Simulation summary

Cs3P (P6/mmm) by PET-OMat-S (machine-learned potential) -> V/N 65 Å^3/atom
Cu2CdSiSSe3 (Cm) by r2SCAN -> V/N 22 Å^3/atom
FrAuSe (Cmcm) by r2SCAN -> V/N 39 Å^3/atom
rock-salt CsBr (Fm-3m) by PBEsol -> V/N 46 Å^3/atom
LaNi (C2/m) by HSE06 -> V/N 26 Å^3/atom
V2Ni2PtPd (Pmm2) by SevenNet-0 (machine-learned potential) -> V/N 13 Å^3/atom
Sn2Ge2Te5Se3 (P1) by PBEsol -> V/N 32 Å^3/atom
Cd3ZnSeTe3 (R3m), -0.75% biaxial strain in the (10-10) plane by SevenNet-0 (machine-learned potential) -> V/N 33 Å^3/atom